Calculated properties

revTPSS gives 2H-silicon carbide (relaxed at 12 GPa from wurtzite) a H − H(P63mc, form 1) of 4.32 meV per atom.